Computed values

[DFT-HSE06] oxygen vacancy (V_O) in the vicinity of the GeO2/Ge(111) interface, site in the amorphous GeO2 film, 0.6 Å off interface 1, CN = 2 (Ge) (remark: one site in one model): total spin moment in charge state 0 = 0.00 μ_B, minimum germanium–germanium separation across the vacancy in the 0 charge state = 2.56 Å